DFT results

Task: estimate the r²SCAN + SOC result for NaTiSe2 (R-3m).
Answer: orbital moment per Se atom (M ∥ c) 0.004 Bohr magnetons

Q: What does r²SCAN + SOC give for Co4RhPt (Cmcm)?
A: The m_orb(Rh) for M ∥ b is 0.050 Bohr magnetons, the m_orb(Pt) for M ∥ b is 0.112 Bohr magnetons, the orbital magnetic moment of rhodium with spins along the a axis is 0.053 Bohr magnetons and the orbital magnetic moment of platinum with spins along the a axis is 0.106 Bohr magnetons.

Q: What does r²SCAN + SOC give for Co5NiPt4 (Pmmm)?
A: The m_orb(Ni) for M ∥ b is 0.044 Bohr magnetons.

Q: What does r²SCAN + SOC give for Ba3MnRu2O9 (P-3m1)?
A: The orbital moment per Ru atom (M ∥ c) is -0.009 Bohr magnetons and the orbital magnetic moment of ruthenium with spins along the a axis is -0.008 Bohr magnetons.

Task: estimate the r²SCAN + SOC result for MnPdAs2 (Pmn21).
Answer: orbital magnetic moment of manganese with spins along the a axis 0.011 Bohr magnetons and orbital moment per Mn atom (M ∥ c) 0.013 Bohr magnetons

Task: estimate the r²SCAN + SOC result for Sr3Mn2ZrO9 (P-3m1).
Answer: orbital moment per Mn atom (M ∥ c) -0.015 Bohr magnetons and orbital magnetic moment of manganese with spins along the a axis -0.015 Bohr magnetons

Q: What does r²SCAN + SOC give for Sc2CoPd (P4/mmm)?
A: The orbital magnetic moment of scandium with spins along the a axis is -0.006 Bohr magnetons.

Q: What does r²SCAN + SOC give for FeRh5Ga2 (I4/mmm)?
A: The orbital moment per Fe atom (M ∥ c) is 0.056 Bohr magnetons and the orbital magnetic moment of iron with spins along the a axis is 0.060 Bohr magnetons.

Q: What does r²SCAN + SOC give for FeAuTe4 (C2/m)?
A: The Fe orbital magnetic moment (spin quantization axis along [4 0 −3]) is 0.107 Bohr magnetons and the m_orb(Fe) for M ∥ b is 0.106 Bohr magnetons.

Q: What does r²SCAN + SOC give for Zr2CoH5 (P4/ncc)?
A: The orbital moment per Zr atom (M ∥ c) is 0.006 Bohr magnetons.

Task: estimate the r²SCAN + SOC result for Cs2ReI5Br (I4mm).
Answer: orbital moment per Re atom (M ∥ c) 0.046 Bohr magnetons, Re orbital magnetic moment (spin quantization axis along [110]) 0.016 Bohr magnetons and Br orbital magnetic moment (spin quantization axis along [110]) 0.014 Bohr magnetons

Task: estimate the r²SCAN + SOC result for Ca3VI8 (R-3m).
Answer: vanadium orbital moment m_orb for the [−0.21 0.21 1] spin direction 0.018 Bohr magnetons and V orbital magnetic moment (spin quantization axis along [110]) 0.019 Bohr magnetons

Task: estimate the r²SCAN + SOC result for Cu3MnSe2S2 (Cmm2).
Answer: manganese orbital moment m_orb for the [1 0.19 0] spin direction -0.014 Bohr magnetons, selenium orbital moment m_orb for the [1 0.19 0] spin direction 0.006 Bohr magnetons, sulfur orbital moment m_orb for the [1 0.19 0] spin direction -0.009 Bohr magnetons, manganese orbital moment m_orb for the [−0.20 1 0] spin direction 0.027 Bohr magnetons, selenium orbital moment m_orb for the [−0.20 1 0] spin direction 0.009 Bohr magnetons and sulfur orbital moment m_orb for the [−0.20 1 0] spin direction -0.004 Bohr magnetons

Q: What does r²SCAN + SOC give for MnHf3Se8 (R-3m)?
A: The orbital moment per Mn atom (M ∥ c) is 0.031 Bohr magnetons.

Task: estimate the r²SCAN + SOC result for HfMnAl2 (Cmcm).
Answer: m_orb(Hf) for M ∥ b -0.020 Bohr magnetons, m_orb(Mn) for M ∥ b 0.029 Bohr magnetons, m_orb(Al) for M ∥ b -0.003 Bohr magnetons, orbital magnetic moment of hafnium with spins along the a axis -0.041 Bohr magnetons, orbital magnetic moment of manganese with spins along the a axis 0.040 Bohr magnetons and orbital magnetic moment of aluminum with spins along the a axis -0.001 Bohr magnetons

Task: estimate the r²SCAN + SOC result for Li5CrCl8 (Cmmm).
Answer: orbital magnetic moment of chromium with spins along the a axis -0.016 Bohr magnetons and m_orb(Cr) for M ∥ b -0.015 Bohr magnetons